1. rhombohedral Zn2Ga6Al3 (R-3m): DFT-r2SCAN formation enthalpy 0.10 eV/atom
2. Mn2Ni3Rh3 (Pmmm): DFT-r2SCAN formation enthalpy -0.18 eV/atom
3. orthorhombic FeI2F2 (Cmmm): r²SCAN+U+rVV10 formation enthalpy -1.21 eV/atom
4. monoclinic TaW (P21/m): DFT-r2SCAN formation enthalpy -0.07 eV/atom
5. trigonal RbLiPdF6 (P312): DFT-r2SCAN formation enthalpy -2.29 eV/atom
6. tetragonal Ag5ClF4 (I4/m): DFT-r2SCAN formation enthalpy -1.05 eV/atom
7. Sr2GaSnSe5 (Cmc21): r²SCAN+rVV10 formation enthalpy -1.37 eV/atom
8. orthorhombic CaMg3In7 (Cmcm): DFT-r2SCAN formation enthalpy -0.16 eV/atom
9. MnPt12Cu3 (P4/mmm): DFT-r2SCAN formation enthalpy -0.23 eV/atom
10. Sc2Pd9Zn (P4/mmm): DFT-r2SCAN formation enthalpy -0.69 eV/atom
11. tetragonal Mg5SeS4 (I4/mmm): DFT-r2SCAN formation enthalpy -1.62 eV/atom
12. orthorhombic Pt2NiSi (Fmmm): DFT-r2SCAN formation enthalpy -0.51 eV/atom